Formula & Space group & Case & Theory & Remark & Result & experiment \\
\hline
α-PbO2-type GeO2 & Pbcn & start: r²SCAN, carriers: holes & G₀W₀@r2SCAN, with spin-orbit coupling where it matters, averaged at 300 K, over all directions & - & ⟨m$_{h}$*⟩ (G₀W₀) 1.90 m0 & - \\
trigonal Pt$_{2}$GeS$_{6}$ & P$\bar{3}$1m & - & r2SCAN+rVV10 & - & computed bandgap energy 1.32 eV & - \\
monoclinic Cu$_{3}$TiTa$_{3}$O$_{11}$ & C2 & - & r²SCAN & - & bulk modulus B$_{0}$ 203 GPa & - \\
monoclinic Cs$_{6}$TlGaSb$_{4}$ (10$\bar{1}$) & Cm & - & r²SCAN & may be polar & surface energy γ 0.22 J/m2 & - \\
orthorhombic Ti$_{3}$VB$_{6}$ & Amm2 & - & r²SCAN & - & density 4.79 g/cc; energy above the convex hull of competing phases 7 meV/atom; cohesive energy E$_{c}$ 6.61 eV per atom; density of states at the Fermi level 0.26 per eV per atom & - \\
rhombohedral Sn$_{2}$AsTe (0001) & R$\bar{3}$m & - & r2SCAN+rVV10 & - & surface energy γ 0.41 J/m2 & - \\
trigonal In$_{4}$Te$_{2}$Se$_{3}$ & P$\bar{3}$m1 & spin-orbit: if heavy & Ziman's formula (on r2SCAN's electron-phonon coupling, with PBEsol's spin-orbit correction) & - & relative increase in electron-phonon resistivity with temperature at room temperature in r²SCAN (spin-orbit correction included, if any) 0.340 % per K & - \\
tetragonal LiInSi$_{2}$N$_{4}$ & I$\bar{4}$2m & - & r²SCAN & - & volume per atom 10.7 Å3/atom & - \\
tetragonal Rb$_{4}$SnO$_{4}$ & P$\bar{4}$2$_{1}$c & - & r²SCAN & - & G 7.1 GPa; Young modulus 19.5 GPa & - \\
Cu9Be5AuSi5S20 & I-4 & temperature: 300 & r²SCAN & - & r2SCAN BTE 4ph share of heat-carrying phonon scattering at room temperature 11.2 %; phonon mean free path at which the normalized cumulative κ$_{L}$ reaches 0.5 (BTE with r2SCAN, T = 300 K) 16.0 nm & - \\
OsVO4 & Cmmm & - & r2SCAN+U & - & volume per atom 10.4 Å3/atom & - \\
tetragonal AuInSiTe$_{4}$ & I$\bar{4}$ & temperature: 300, mass of: Au, mass: 107.9 & Boltzmann equation in r2SCAN, with Au's mass set to 107.9 & - & share of κ$_{lat}$ due to interband phonon tunnelling at room temperature (r2SCAN, Boltzmann equation, mass substitution on one element) 5.28 %; four-phonon scattering fraction for heat-carrying modes at room temperature from the Boltzmann transport equation with r2SCAN and an altered atomic mass for one element 17.3 %; mean free path Λ$_{50}$ at which the normalized cumulative κ$_{lat}$ reaches 0.5 (r²SCAN BTE, one element's mass modified, T = 300 K) 65.8 nm; a-axis lattice thermal conductivity κ$_{lat}$ at room temperature with mass substitution on one element (r2SCAN, phonon BTE) 1.38 W/(m K); r2SCAN lattice thermal conductivity κ$_{lat}$ in the b direction at room temperature from the Boltzmann transport equation with one element's mass altered 1.38 W/(m K); lattice thermal conductivity along the c axis at room temperature (BTE, r2SCAN, one element's mass modified) 1.09 W/(m K) & - \\
triclinic Mo$_{8}$O$_{15}$N & P$\bar{1}$ & - & r²SCAN & - & second-largest principal plasma energy ħω_p as a fraction of the largest 0.88; solar absorptance α$_{s}$ (flat surface) 60 %; visible light transmittance of a film 200 nm thick 2 %; plasmonic quality factor −ε$_{1}$/ε$_{2}$ at 555 nm 0.00; reflectance (555 nm) 18 %; variation of reflectance R with polarisation at 555 nm 11 points & - \\
monoclinic Nd$_{2}$O$_{2}$(SO$_{4}$) & C2/c & - & the free ion's multiplets & - & effective paramagnetic moment μ$_{eff}$ of the isolated f-electron ion at room temperature 3.7 Bohr magnetons & - \\
15R-zinc monosulfide & R3m & - & r2SCANh & - & static ε$_{r}$ 8.2 & ZnS (sphalerite, F-43m): static permittivity = 8.37 (298 K, at 10 kHz) \\
triclinic Sm$_{2}$Zn(SO$_{4}$)$_{2}$(TeO$_{3}$)$_{2}$ & P$\bar{1}$ & - & HSE06 & 4f levels left out & computed bandgap energy 5.84 eV & - \\